DFT results

PBEsol predicts that the point defect Ge_In in tetragonal Sn5In2Ir5 (I4mm, tetragonal) (substituted fraction x = 1/6) (remark: doubtful: the average over energy may be far from the value at the Fermi level itself, and can even change the other way) has a N(E) within ~0.4 eV of E_F of 0.406 states/eV per atom.